{"formula": "gaseous GaCl3(SMe2)", "case": "name: trichloro(dimethyl sulfide)gallium", "xc": "ωB97M-V//ωB97X-D3(BJ)", "Ga 4s weight in the excess-electron MO of the fragmented anion [%]": 36, "Cl 3p weight in the excess-electron MO of the fragmented anion [%]": 34, "Ga 4p weight in the excess-electron MO of the fragmented anion [%]": 23, "contribution from outside the free atoms' occupied shells to the added electron's orbital in the fragmented anion [%]": 6, "RMS radius of the excess-electron orbital in the fragmented anion [Å]": 2.0}